Calculated properties

DFT (r2SCAN) gives the recoil ejection of MoO from the surface of Mo(110), with half a layer of O in threefold hollows (2×1), then modified (added F: 7.2 per nm²) (kick along the outward normal to the group MoO as a whole with ligands that it shared with its neighbours, which has 10 Mo-Mo, 1 Mo-F, 1 Mo-O and 2 O-Mo bonds to the surface and whose Mo lies 1.42 Å below the highest atom, 1.12 nm² cell at 0 K) an average Mo-Mo bond length to the surface before the kick of 2.91 Å, a pre-kick Mo-F surface-attachment bond length of 2.11 Å, a pre-kick Mo-O surface-attachment bond length of 2.04 Å, a mean d_O-Mo to the surface prior to the kick of 2.02 Å, an intragroup Mo-O bond length before the kick of 2.04 Å and a net charge of the group from Bader analysis before the impulse of -0.07 e.